compound & system & theory & remark & stoichiometric-to-hydroxylated interface energy change, referenced to O2 and H2 at 0 K, uncorrected [eV per OH added] \\
\hline
MFM capacitor at V = 0 (film: Pca21 Hf0.5Zr0.5O2 (001), both electrodes: TaN (111) with Ta termination) & 8 cation planes thick, ordered alloy, rock-salt TaN strained to fit the film, abrupt single-domain model, polarization counted from cubic fluorite, with 1/2 O added and 1/2 H added for each outermost cation at its top interface, polarized away from the top interface & spin-polarized r2SCAN+rVV10 on geometries relaxed without spin & not checked against measurements; an electrode reconstructed; an electrode reconstructed in the reference capacitor; includes any change in the interface's reconstruction & -5.62 \\
MFM capacitor at V = 0 (film: Pca21 Hf0.5Zr0.5O2 (001), both electrodes: TiN (111) with Ti termination) & 8 cation planes thick, ordered alloy, rock-salt TiN strained to fit the film, abrupt single-domain model, polarization counted from cubic fluorite, with 1/2 O added and 1/2 H added for each outermost cation at its top interface, polarized away from the top interface & RPBE on r2SCAN+rVV10 geometries & not checked against measurements; the film became distorted at an interface; the reference film became distorted at an interface; includes any change in the interface's reconstruction & -4.78 \\
ferroelectric Pca2_1 ZrO2(001) film sandwiched between W(110) electrodes under short-circuit conditions & 8 cation planes thick, bcc W strained to fit the film, abrupt single-domain model, polarization counted from cubic fluorite, with 1/2 O added and 1/2 H added for each outermost cation at its top interface, polarized toward the top interface & LDA on r2SCAN+rVV10 geometries & not checked against measurements; includes any change in the interface's reconstruction & -4.92 \\
short-circuited metal-ferroelectric-metal capacitor with (001)-oriented Pca21 Hf0.5Zr0.5O2 and RuAl(110) electrodes & 8 cation planes thick, ordered alloy, CsCl-type RuAl strained to fit the film, abrupt single-domain model, polarization counted from cubic fluorite, with 1/2 O added and 1/2 H added for each outermost cation at its top interface, polarized away from the top interface & PBEsol on r2SCAN+rVV10 geometries & not checked against measurements; includes any change in the interface's reconstruction & -3.93 \\
metal-ferroelectric-metal stack of (111)-oriented Pca2_1 Hf0.5Zr0.5O2 and Rh(111) electrodes at zero bias & 6 cation planes thick, ordered alloy, fcc Rh strained to fit the film, abrupt single-domain model, polarization counted from cubic fluorite, with 1/2 O added and 1/2 H added for each outermost cation at its top interface, polarized toward the top interface & RPBE on r2SCAN+rVV10 geometries & not checked against measurements; includes any change in the interface's reconstruction & -2.08 \\